{"compound": "indium gallium oxide (amorphous, 1 In per 2 Ga)", "system": "O atom (bonded to 2 In and 2 Ga; to 2 In and 1 Ga without the defect; 3.20 Å from the defect) at an O vacancy (charge 0; the missing O was bonded to 2 In and 1 Ga; nearest metals Ga at 1.6 Å, In at 1.7 Å, In at 2.7 Å, In at 2.9 Å and Ga at 3.4 Å)", "method": "HSE06 on r²SCAN geometries", "remark": "such values missed their lab check; a learned potential made the glass", "¹⁷O quadrupole coupling constant (C_Q) [MHz]": 2.85}
{"compound": "OH-terminated amorphous SiO2 (4.1 OH nm⁻²)", "system": "band of the bend of OH bonded to Si (mixed with the motion of the slab's own bonds; the lower in wavenumber of 2 such; one mode per cell) at the reacting site before the step O-H* + SiPh(OMe)3 → O-SiPh(OMe)2* + MeOH, 1.5 nm² surface cell", "method": "PBEsol", "remark": "such values missed their lab check in r2SCAN+rVV10; one small patch, and a learned potential made the glass; less sure, as it couples to atoms that were held", "harm. freq. [cm-1]": 812}
{"compound": "(001) SnF4", "system": "reaction SnH3* + F* + SiH4(g) → SnH4* + SiH3F(g) at a top Sn atom (originally bonded to 6 F), 1.65 nm² supercell", "method": "RPBE//r²SCAN+rVV10", "remark": "not checked against measurements; a state may be metastable", "ligand-uptake reaction energy [eV]": -0.26}
{"compound": "rhombohedral lanthanum aluminate", "space_group": "R-3c", "system": "substitutional Co on the Al site, spin state with total moment 3 μB for defect charge -1 and 2 μB for defect charge -2", "method": "HISS", "remark": "such values missed their lab check", "E_opt (vertical), electron photoionization to the conduction band from charge -2 [eV]": 1.31, "vertical PL energy, valence band hole captured by the defect at q = -2 [eV]": 4.85}
{"compound": "bare monoclinic ZrO2(-111)", "system": "C atom (bonded to 3 H and C; one of 4 alike) of intact adsorbed Zr(NEtMe)4, coverage 0.75 per nm²", "method": "r²SCAN ΔSCF on r²SCAN+rVV10 geometries", "remark": "not checked against measurements", "shift in C 1s core-electron binding energy from that of C bonded to 3 H and C in gas-phase Zr(NEtMe)4 [eV]": -0.36, "initial-state part of the C 1s shift (relative to C bonded to 3 H and C in gaseous Zr(NEtMe)4) [eV]": 0.63, "final-state (screening) part of the C 1s shift (relative to C bonded to 3 H and C in gaseous Zr(NEtMe)4) [eV]": -0.99}
{"compound": "Si40C44H60 model of a-SiC:H at 42 at% H", "system": "reaction Si-CH3 + H2S → Si-SH + CH4 of one molecule with one Si-CH3 bond, one representative site: d(Si–C) = 1.86 Å, attacked Si neighbors 4 C, leaving C neighbors 3 H + 1 Si, ∠Si–C–X = 107°, 113°, 114° from this bond", "method": "r²SCAN on r²SCAN+rVV10 geometries", "remark": "barely checked against measurements; the glass is a bond-switching model; probably about 0.2 eV too low, to judge by coupled cluster on molecules; the highest of 2 saddles", "E(TS) − E(free molecule) − E(empty glass) [eV]": 2.97, "barrier height from the molecule's lowest-energy configuration adjacent to the bond [eV]": 2.61}
{"compound": "an extra N atom in amorphous Ti35Al15N50", "system": "mean over cells, no tunneling", "method": "RPBE + harmonic transition-state theory on rescaled r²SCAN geometries and vibrations", "remark": "not checked against measurements; an unconverged hop may be higher; exchange with the host's own atoms wasn't searched, and may be easier; for H in metallic glasses such barriers are mostly above the measured ones; a learned potential made the glass; may be off by several orders of magnitude", "decimal logarithm of diffusivity D in m²·s⁻¹ at T = 25 °C": -59.7, "decimal logarithm of diffusivity D in m²·s⁻¹ at T = 100 °C": -49.0, "decimal logarithm of diffusivity D in m²·s⁻¹ at T = 400 °C": -30.1}
{"compound": "reaction Mo(C6H6)2* → Mo(C6H6)* + C6H6* on Si-terminated tetragonal MoSi2(112) precovered with 4.8 CH3 per nm²", "system": "supercell area of 1.65 nm²", "method": "rev-vdW-DF2", "remark": "this method missed its lab check on clean surfaces' barriers; the barrier may be too high, as the path starts above the reactants' lowest state; the layer rearranges into a higher form than its reference, and a lower one may exist; the path may rise further; only an estimate, as no saddle converged", "activation energy from the adsorbed reactant [eV]": 0.84, "ETS − E(gas-phase reactant) [eV]": 0.27}